Calculations on CaYRh2Ga in Imm2 with r2SCAN yield a nearest-neighbour Rh–Ga distance of 2.51 Å, a nearest-neighbour Ca–Rh distance of 2.93 Å and a nearest-neighbour Y–Rh distance of 2.96 Å.

With r2SCAN, we obtain for Na3IrH6 in Pnma a nearest-neighbour Ir–H distance of 1.66 Å and a nearest-neighbour Na–H distance of 2.13 Å.

Calculations on CeSi3N5 in P2_12_12_1 with r2SCAN yield a nearest-neighbour Si–N distance of 1.68 Å and a nearest-neighbour Ce–N distance of 2.40 Å.

With r2SCAN, we obtain for Y3Mg3Ag2Au in P-62m a nearest-neighbour Mg–Au distance of 2.79 Å, a nearest-neighbour Mg–Ag distance of 2.93 Å and a nearest-neighbour Y–Au distance of 3.09 Å.

Calculations on TlCuFeBr5 in C2/c with r²SCAN+U+rVV10 yield a nearest-neighbour Cu–Br distance of 2.41 Å, a nearest-neighbour Fe–Br distance of 2.42 Å and a nearest-neighbour Tl–Br distance of 3.33 Å.

Calculations on FeZn3 in P4/mmm with r2SCAN yield a minimum Fe–Fe interatomic distance of 2.62 Å and a minimum Zn–Zn interatomic distance of 2.62 Å.

With r2SCAN, we obtain for Sc5Bi3N in P6_3/mcm a nearest-neighbour Sc–N distance of 2.30 Å, a nearest-neighbour Sc–Bi distance of 2.97 Å and a minimum Sc–Sc interatomic distance of 2.98 Å.

With r²SCAN+rVV10, we obtain for Cs3CeSc2Te6 in C2/m a nearest-neighbour Sc–Te distance of 2.98 Å, a nearest-neighbour Ce–Te distance of 3.17 Å and a nearest-neighbour Cs–Te distance of 3.68 Å.

With r²SCAN+rVV10, we obtain for CsCuScBr6 in P1 a nearest-neighbour Cu–Br distance of 2.43 Å, a nearest-neighbour Sc–Br distance of 2.53 Å and a nearest-neighbour Cs–Br distance of 3.61 Å.

Calculations on Cs4AgI2Cl in P2/m with r²SCAN+rVV10 yield a nearest-neighbour Cs–Cl distance of 3.55 Å, a nearest-neighbour Cs–Ag distance of 3.67 Å and a nearest-neighbour Cs–I distance of 3.76 Å.

With r²SCAN+rVV10, we obtain for La2PtBr2 in R-3m a nearest-neighbour La–Pt distance of 2.96 Å and a nearest-neighbour La–Br distance of 3.12 Å.

With r2SCAN, we obtain for LaFeNiAs2 in I-4m2 a nearest-neighbour Fe–As distance of 2.37 Å, a nearest-neighbour Ni–As distance of 2.37 Å and a nearest-neighbour La–As distance of 3.24 Å.

With r²SCAN+U, we obtain for BaV2O5 in Pmmn a nearest-neighbour V–O distance of 1.65 Å and a nearest-neighbour Ba–O distance of 2.65 Å.

With r²SCAN+rVV10, we obtain for NbIBr3Cl in P-1 a nearest-neighbour Nb–Cl distance of 2.33 Å, a nearest-neighbour Nb–Br distance of 2.43 Å and a nearest-neighbour Nb–I distance of 2.63 Å.

With r2SCAN, we obtain for Gd2AlGe2 in C2/c a nearest-neighbour Al–Ge distance of 2.63 Å and a nearest-neighbour Gd–Ge distance of 3.05 Å.

Calculations on V2Sb(PO4)3 in C2/c with r²SCAN+U yield a nearest-neighbour P–O distance of 1.50 Å, a nearest-neighbour V–O distance of 1.93 Å and a nearest-neighbour Sb–O distance of 2.31 Å.

Calculations on Ca2ZnMoN4 in Pmn21 with r2SCAN yield a nearest-neighbour Mo–N distance of 1.83 Å, a nearest-neighbour Zn–N distance of 2.01 Å and a nearest-neighbour Ca–N distance of 2.29 Å.

Calculations on C14H42CdN4O16 in C2 with r²SCAN+rVV10 yield a nearest-neighbour H–O distance of 0.97 Å, a nearest-neighbour N–H distance of 1.02 Å, a nearest-neighbour H–C distance of 1.09 Å, a nearest-neighbour C–O distance of 1.24 Å and a nearest-neighbour Cd–O distance of 2.31 Å.

With r2SCAN, we obtain for CsPaV2O7 in P4/mmm a nearest-neighbour V–O distance of 1.64 Å, a nearest-neighbour Pa–O distance of 2.44 Å and a nearest-neighbour Cs–O distance of 3.13 Å.

Calculations on NaNpSn2I8 in P2/m with r²SCAN+U yield a nearest-neighbour Sn–I distance of 3.07 Å, a nearest-neighbour Np–I distance of 3.13 Å and a nearest-neighbour Na–I distance of 3.18 Å.

Calculations on Ag7Ga2 in P-31m with r2SCAN yield a nearest-neighbour Ag–Ga distance of 2.86 Å and a minimum Ag–Ag interatomic distance of 2.87 Å.

With r2SCAN, we obtain for aluminum orthoborate in Pnma a nearest-neighbour B–O distance of 1.37 Å and a nearest-neighbour Al–O distance of 1.89 Å.

Calculations on Zr2Mn2C3 in C2/m with r2SCAN yield a nearest-neighbour Mn–C distance of 1.99 Å and a nearest-neighbour Zr–C distance of 2.25 Å.

Calculations on Hf6NiP2 in P-62m with r2SCAN yield a nearest-neighbour Hf–Ni distance of 2.54 Å and a nearest-neighbour Hf–P distance of 2.77 Å.

With r2SCAN, we obtain for FeNi3Pt12 in P4/mmm a nearest-neighbour Ni–Pt distance of 2.72 Å, a minimum Pt–Pt interatomic distance of 2.72 Å and a nearest-neighbour Fe–Pt distance of 2.73 Å.

With r2SCAN, we obtain for MgRhCuSn in F-43m a nearest-neighbour Mg–Cu distance of 2.73 Å, a nearest-neighbour Mg–Rh distance of 2.73 Å and a nearest-neighbour Rh–Sn distance of 2.73 Å.

Calculations on FePdCl6 in C2/c with r²SCAN+U+rVV10 yield a nearest-neighbour Fe–Cl distance of 2.32 Å and a nearest-neighbour Pd–Cl distance of 2.33 Å.

With r²SCAN+rVV10, we obtain for Cu2MgTe3 in P2_1/m a minimum Cu–Cu interatomic distance of 2.57 Å, a nearest-neighbour Cu–Te distance of 2.62 Å and a nearest-neighbour Mg–Te distance of 2.78 Å.

With r²SCAN+rVV10, we obtain for WMoTeSe3 in P3m1 a nearest-neighbour Mo–Se distance of 2.54 Å, a nearest-neighbour W–Se distance of 2.54 Å and a nearest-neighbour Mo–Te distance of 2.69 Å.

With r²SCAN+rVV10, we obtain for Fr3K2AgSb2 in R-3m a nearest-neighbour Ag–Sb distance of 2.70 Å, a nearest-neighbour K–Sb distance of 3.63 Å, a nearest-neighbour Fr–Ag distance of 3.72 Å and a nearest-neighbour Fr–K distance of 3.89 Å.

With r²SCAN+U, we obtain for Ca3TbTi4O12 in Pm a nearest-neighbour Ti–O distance of 1.95 Å, a nearest-neighbour Tb–O distance of 2.29 Å and a nearest-neighbour Ca–O distance of 2.32 Å.

Calculations on CsCdBi in P4/nmm with r²SCAN+rVV10 yield a nearest-neighbour Cd–Bi distance of 3.05 Å and a nearest-neighbour Cs–Bi distance of 3.82 Å.